First-principles data

triclinic ordered GeAl0.5Ga1.5O4 (P1); r²SCAN; maximum zone-centre phonon frequency ω_max of the modelled cell: 961.6 cm^-1; energy of mixing ΔE_mix (reference states: GeGa2O4 and GeAl2O4, both in space group Ama2): 1.648 meV atom⁻¹
orthorhombic WCo (Pmma); r2SCAN+rVV10; cell volume per atom: 12.7 Å³ per atom
tetragonal YZr2Rh2Pt (I4/mmm); HSE06; calculated bandgap energy: 0.00 eV
Ga3Al2As5 (Imm2); PET-OMat-S (machine-learned potential); cell volume per atom: 23.7 Å³ per atom
triclinic InPSSe3 (P1); PET-OMAD-S (machine-learned potential); G_VRH: 9.81 GPa; Young's modulus (Voigt–Reuss–Hill average): 25.05 GPa; VRH Poisson's ratio: 0.278; longitudinal wave velocity of the polycrystalline aggregate: 2.701 km s⁻¹; speed of sound (shear waves, polycrystal): 1.499 km s⁻¹; elastic-constant Debye temperature T_D: 167.2 K
monoclinic CaTlInBr2Cl2 (Cm); optPBE-vdW; electron band mass: 0.61 m0
rhombohedral LaTlSe2 (R-3m); SevenNet-l3i5 (machine-learned potential) (remark: without LO-TO splitting); top zone-centre optical mode: 136 cm^-1
CsCl-type FeSi; TPSS; density of states within about 0.4 eV of the Fermi energy: 0.490 states/eV per atom
rhombohedral Ta2PtTi3 (R-3m); GGA-PBEsol; density of states within about 0.2 eV of the Fermi energy: 0.680 states/eV per atom; G_VRH: 86.10 GPa; Young's modulus (Voigt–Reuss–Hill average): 223.6 GPa; C11: 263.9 GPa; C12: 104.9 GPa; C13: 156.7 GPa
SrNi (P63/mmc), on the lattice of BaNi; HSE06; calculated bandgap energy: 0.00 eV
CdZnSeTe (Pmm2); LDA; calculated minimum direct band gap: 0.305 eV
Rb2Na2Mg3ZnAs4 (Fmm2); GGA-PBEsol (remark: doubtful); direction-averaged optical dielectric constant: 8.390; n_avg (long-wavelength limit, mean over directions): 2.897